First-principles data

Calculations on Cu2O in P21/m with r²SCAN yield a volume-specific absorption cross-section σ_abs/V of a small sphere in H₂O (400–700 nm) of 11 μm²/μm³ and a volume-specific absorption cross-section σ_abs/V of a small sphere in H₂O (700–1350 nm) of 3.4 μm²/μm³.
Calculations on Sc2NbRh5 in Pbam with r²SCAN yield a scandium 3d occupation number per atom of 1.8, a band center ε_3d − EF of occupied Sc states of -2.59 eV, a niobium 4d occupation number per atom of 3.9, a band center ε_4d − EF of occupied Nb states of -3.40 eV, a rhodium 4d occupation number per atom of 8.3 and a band center ε_4d − EF of occupied Rh states of -2.66 eV.
Calculations on HfAu2Zn in P4/mmm, #123 with r²SCAN yield a modulus of the Hf atomic spin moment with SO coupling of 0.36 μ_B and a net spin moment μS from a spin-orbit calculation of 0.61 μB per formula unit.
Calculations on Fe2Rh5Zn in I4/mmm, #139 with r²SCAN yield a Fe 3d projected DOS at the Fermi level (states/eV per Fe atom) of 0.47, a Rh 4d projected DOS at the Fermi level (states/eV per Rh atom) of 0.73 and a Zn 3d projected DOS at the Fermi level (states/eV per Zn atom) of 0.021.
Calculations on Ba2P7Br in P21/m with r2SCAN+rVV10 yield a shear modulus μ of 19.2 GPa, an E-modulus of 48.6 GPa, a negative ratio of transverse to axial strain of 0.27, a calculated density of 3.70 g cm⁻³, an inverse volume compressibility of 34.5 GPa and a universal anisotropy index A^U of 0.18.
Calculations on B1 holmium arsenide with r²SCAN yield a Ho 5d projected DOS at the Fermi level (states/eV per Ho atom) of 0.085, an As 4s projected DOS at the Fermi level (states/eV per As atom) of 0.00 and an As 4p projected DOS at the Fermi level (states/eV per As atom) of 0.075.
Calculations on Mg2Pt4Si3 in Cmce with r²SCAN yield a plasma energy ħω_p of 4.68 eV, a Fermi-surface rms average of vF of 6.31 ×10⁵ m/s, a resistivity–mean free path product (ρλ) of 15.4 ×10⁻¹⁶ Ω m², a min. plasma freq. of 4.09 eV, a largest principal value of ωp of 5.40 eV and a figure of merit ρλ along the optimal transport axis of 12.3 ×10⁻¹⁶ Ω m².
With HSE06, we obtain for C16H11NO3 in P-1 a calculated minimum vertical gap between the valence and conduction bands of 1.43 eV and a calculated Eg^SOC of 1.43 eV.
Calculations on ScPtCu in Cmcm, #63 with r²SCAN yield an absorptive part ε2 of the interband dielectric function averaged from 800 to 2500 nm of 18.
Calculations on CuTaO3 in Pnma, #62 with r²SCAN yield a magnitude of CQ(Ta) of 561 MHz and a highest-frequency Ta NQR line of 114 MHz.
Calculations on NaCmPo2 in R-3m, #166 with r2SCAN+rVV10 yield an average QTAIM atomic volume of Na of 10.4 Å^3, an average Bader volume of Cm of 23.2 Å^3 and an average QTAIM atomic volume of Po of 52.0 Å^3.
With r²SCAN, we obtain for La2YRhO6 in P21/c, #14 a principal EFG component Vzz at the La site of -12.8 ×10²¹ V/m², a quadrupole asymmetry parameter for lanthanum of 0.32, a magnitude of CQ(La) of 63.5 MHz, a highest-frequency La NQR line of 13.5 MHz, a principal EFG component Vzz at the Y site of 1.42 ×10²¹ V/m² and a quadrupole asymmetry parameter for yttrium of 0.48.
With r²SCAN, we obtain for Y2RhIrGa2 in Pmc21, #26 a DOS(EF) of 0.66 per eV per atom.
Calculations on La3Pt4As4 in Immm, #71 with r²SCAN yield an interband part of Im ε(ω) at a photon energy of 3 eV of 12 and an interband part of Im ε(ω) at a photon energy of 5 eV of 8.8.
With r²SCAN, we obtain for MnPd2Au6 in C2/m a mean atomic volume of 17 A^3/atom.
With r²SCAN, we obtain for Ca2Ni4RuGe3 in P-4m2, #115 a Ca 3d projected DOS at the Fermi level (states/eV per Ca atom) of 0.29, a Ni 3d projected DOS at the Fermi level (states/eV per Ni atom) of 0.61, a Ru 4d projected DOS at the Fermi level (states/eV per Ru atom) of 0.89, a Ge 4s projected DOS at the Fermi level (states/eV per Ge atom) of 0.034 and a Ge 4p projected DOS at the Fermi level (states/eV per Ge atom) of 0.45.